Hf4CN (space group Cmmm)
functional: GGA-PBEsol
enthalpy of formation: -1.01 eV per atom

ZnTi2Mo (space group P4/mmm)
functional: PET-OMat-S (machine-learned potential)
enthalpy of formation: -0.21 eV per atom

Ti2PdZn (space group I4/mmm, no. 139)
functional: PET-OMat-S (machine-learned potential)
enthalpy of formation: -0.35 eV per atom

GaSi5 (space group P-3m1, no. 164)
functional: GGA-PBEsol
enthalpy of formation: 0.36 eV per atom

Re2S2SeTe (space group P3m1, no. 156)
functional: TM
remark: doubtful: it includes the strain energy of another functional's geometry
enthalpy of formation: -0.12 eV per atom

Al4PN2Sb (space group P-4m2, no. 115)
functional: GGA-PBEsol
enthalpy of formation: -0.54 eV per atom

ordered Sn2Se1.5S1.5 (space group P2/m, no. 10)
functional: rVV10
enthalpy of formation: -0.43 eV per atom

Cs2HgF5 (space group P4/mmm)
functional: vdW-DF3-opt2
enthalpy of formation: -2.09 eV per atom